DFT results

We ran r2SCAN+rVV10 on FrMnCmSe3 (Cmcm, no. 63) and found that its me* along c is 2.1 mₑ, its electron effective mass me* along the a direction is 3.3 mₑ and its electron effective mass along b is 26 mₑ.
When ErMo(CN)8·4H2O (P4/nmm) is calculated with r2SCAN+rVV10, the Vzz at the Mo nucleus is 1.03 ×10²¹ V/m², the η of the EFG at Mo is 0.00, the absolute value of eQV_zz/h at the molybdenum nucleus is 0.547 MHz, the Mo NQR frequency ν_NQR (highest line) is 0.164 MHz, the Vzz at the O nucleus is -13.9 ×10²¹ V/m² and the η of the EFG at O is 0.70.
We ran r2SCAN+rVV10 on AlSbO3 (R-3) and found that its absolute value of eQV_zz/h at the antimony nucleus is 495 MHz, its Sb NQR frequency ν_NQR (highest line) is 148 MHz, its Vzz at the O nucleus is 8.72 ×10²¹ V/m², its η of the EFG at O is 0.56, its absolute value of eQV_zz/h at the oxygen nucleus is 5.40 MHz and its O NQR frequency ν_NQR (highest line) is 1.54 MHz.
When Au2AlSn (R-3m, no. 166) is calculated with r2SCAN, the C_abs/V of a small sphere in water (400–700 nm) is 11 μm²/μm³ and the C_abs/V of a small sphere in water (700–1350 nm) is 2.8 μm²/μm³.
We ran r2SCAN on K2CaSi4O10 (P-1) and found that its hole mass 22° off [011] is 8.7 mₑ and its hole mass 11° off [01−1] is 17 mₑ.
We ran r2SCAN on Y2Pd15Ag2 (R-3m, no. 166) and found that its average imaginary part of the interband relative permittivity (800–2500 nm) is 44.
We ran r2SCAN on AlCr2S4 (Fd-3m, no. 227) and found that its plasma frequency is 2.57 eV, its rms Fermi velocity ⟨v_F²⟩^(1/2) is 3.27 ×10⁵ m/s, its interconnect figure of merit ρλ is 25.9 ×10⁻¹⁶ Ω m² and its current spin polarisation P is 67 %.
We ran r2SCAN+rVV10 on HgCd4Se5 (P3m1, no. 156) and found that its elastic shear modulus is 13.6 GPa, its E is 37.6 GPa, its negative ratio of transverse to axial strain is 0.38, its ρ is 6.08 g/cm3, its bulk modulus under hydrostatic loading is 53.7 GPa and its AU is 0.24.
When Ca3Ir2Ga3 (Pnma, no. 62) is calculated with r2SCAN, the density of states at the Fermi level is 0.45 per eV per atom.
We ran r2SCAN on ScMgCu4Sn2 (P4/mmm) and found that its L* is 84, its CIELAB a* is -4, its b* coordinate in CIELAB colour space is 3 and its CIELAB chroma C* is 5.
When MgMnAu6 (C2/m, no. 12) is calculated with r2SCAN, the 3d-projected local density of states at the Fermi level per eV per manganese atom is 0.30 and the 5d-projected local density of states at the Fermi level per eV per gold atom is 0.073.
When LiSr2BiS4 (Imma) is calculated with r2SCAN, the volume per atom is 24.7 Å3/atom.
We ran HSE06 on C10H18Cl3N2O5Tb (P-1, no. 2) (remark: 4f levels left out) and found that its calculated bandgap is 3.90 eV.
When SrAu2S4 (I41/a, no. 88) is calculated with HSE06, the calculated bandgap is 1.57 eV.
When BiFePaO5 (C2/c) is calculated with r2SCAN+U, the electron band mass is 2.50 mₑ.
When NiP3O9 (Pccn) is calculated with HSE06, the calculated bandgap is 1.96 eV.
When CsCl3 (Pnma, no. 62) is calculated with HSE06, the calculated bandgap is 3.88 eV.
When C24H16Cu4N30 (P-1) is calculated with r2SCAN+rVV10, the 3d-projected electron count per Cu site in the occupied bands is 9.3, the normalized first moment of the occupied Cu 3d projected density of states about the VBM is -2.66 eV, the 2p-projected electron count per C site in the occupied bands is 2.5, the normalized first moment of the occupied C 2p projected density of states about the VBM is -5.97 eV, the 2p-projected electron count per N site in the occupied bands is 3.2 and the normalized first moment of the occupied N 2p projected density of states about the VBM is -5.23 eV.
We ran r2SCAN on LaRh2Bi (R-3m, no. 166) and found that its first-neighbor distance r(Rh–Bi) is 2.76 Å and its first-neighbor distance r(La–Rh) is 2.91 Å.
When Y3Rh2 (P-3m1, no. 164) is calculated with r2SCAN, the average QTAIM charge of Y is 1.49 e and the average QTAIM charge of Rh is -2.24 e.
When CuSnP2 (I-42d, no. 122) is calculated with r2SCAN, the reflectance at 450 nm is 29 %, the reflectance at 550 nm is 25 %, the reflectance at 633 nm is 15 % and the reflectance at 650 nm is 13 %.
We ran r2SCAN on Zr2Fe2GeSiC (Cm, no. 8) and found that its compression modulus is 162 GPa.
We ran r2SCAN+rVV10 on La6AsS5 (C2/m, no. 12) and found that its elastic tensor component C46 is 29.7 GPa.
We ran r2SCAN+rVV10 on V3WTe7Se (R3m) and found that its elastic shear modulus is 23.1 GPa, its E is 57.5 GPa, its negative ratio of transverse to axial strain is 0.24, its ρ is 7.18 g/cm3, its bulk modulus under hydrostatic loading is 31.8 GPa and its AU is 1.9.
When Tl2ThBr6 (P21/c) is calculated with r2SCAN+rVV10, the hole effective mass at 4° from the normal to the ab plane is 1.1 mₑ, the hole mass 4° off the a-axis is 2.9 mₑ and the mh* (∥ b) is 3.0 mₑ.
We ran r2SCAN on RuW2Se4 (P-1, no. 2) and found that its first-neighbor distance r(Ru–Se) is 2.48 Å and its first-neighbor distance r(W–Se) is 2.52 Å.
When NbS4 (C2/c, no. 15) is calculated with r2SCAN+rVV10, the Pugh ratio (K/G) is 2.09, the longitudinal elastic wave velocity (vl) is 3.41 km/s, the vt is 1.84 km/s, the average acoustic velocity is 2.06 km/s, the θ_Debye is 217 K and the κph,min is 0.50 W/mK.
We ran r2SCAN on BaAu2In2 (Pnma, no. 62) and found that its compression modulus is 59 GPa.
When BaAl3Ge2 (C2/m, no. 12) is calculated with r2SCAN, the imaginary dielectric function ε2 (interband only) at 3 eV is 25 and the imaginary dielectric function ε2 (interband only) at 5 eV is 6.7.
We ran r2SCAN on Ti4N3 (C2/m) (remark: metallic, and in good metals electrons carry most of the heat) and found that its Pugh ratio (K/G) is 1.63, its longitudinal elastic wave velocity (vl) is 9.15 km/s, its vt is 5.31 km/s, its average acoustic velocity is 5.90 km/s, its θ_Debye is 796 K and its κph,min is 2.3 W/mK.
We ran r2SCAN on RbCu2VS4 (Ama2) and found that its electron band mass is 4.80 mₑ.
When RbLaGeSe4 (P21, no. 4) is calculated with r2SCAN+rVV10, the normalized first moment of the occupied Ge 4s projected density of states about the VBM is -9.37 eV, the 4p-projected electron count per Ge site in the occupied bands is 2.3, the 4p-projected electron count per Se site in the occupied bands is 4.6 and the normalized first moment of the occupied Se 4p projected density of states about the VBM is -1.77 eV.